Simulation summary

r2SCAN gives the (210) surface of Co2SiP (P21/c) (slab: large) a ΔE_H2O* (r2SCAN) of -0.67 eV, a ΔE_NH3* (r2SCAN) of -1.32 eV and a H2O adsorption energy minus NH3 adsorption energy with the r2SCAN meta-GGA functional of 0.65 eV.
r2SCAN gives Ag14AlSn(100) (Amm2) (slab: large) a ΔE_H2O* (r2SCAN) of -0.36 eV, a ΔE_NH3* (r2SCAN) of -0.69 eV and a H2O adsorption energy minus NH3 adsorption energy with the r2SCAN meta-GGA functional of 0.32 eV.
r2SCAN gives Mo25Re3(100) (Amm2) (slab: large) a ΔE_H2O* (r2SCAN) of -0.59 eV.
r2SCAN gives the (100) surface of SrCa2SiO5 (I4/mcm) a ΔE_H2O* (r2SCAN) of -0.97 eV.
r2SCAN gives Cu6PdO8(011) (Immm) (slab: large) a ΔE_H2O* (r2SCAN) of -1.29 eV, a ΔE_NH3* (r2SCAN) of -1.52 eV and a H2O adsorption energy minus NH3 adsorption energy with the r2SCAN meta-GGA functional of 0.24 eV.
r2SCAN predicts that ZnPt2Ru3O12(100) (Cmm2) has a ΔE_H2O* (r2SCAN) of -1.31 eV, a ΔE_NH3* (r2SCAN) of -2.17 eV and a H2O adsorption energy minus NH3 adsorption energy with the r2SCAN meta-GGA functional of 0.86 eV.
r2SCAN predicts that AcRh2Ge (Cmcm) (slab: large) (remark: −0.88 eV on another face) has a ΔE_H2O* (r2SCAN) of -0.63 eV.
r2SCAN gives MoGa2(001) (Fddd) (slab: large) a ΔE_H2O* (r2SCAN) of -0.56 eV, a ΔE_NH3* (r2SCAN) of -0.91 eV and a H2O adsorption energy minus NH3 adsorption energy with the r2SCAN meta-GGA functional of 0.34 eV.